PBEsol run on W substituting for Ru at the Σ9 (221)[1-10] symmetric tilt grain boundary in CsCl-type RuAl, 1.25 solute atoms per nm² (remark: not checked against measurements) finished: segregation energy at the most favourable site relative to the corresponding bulk RuAl site, negative if bound = -1.04 eV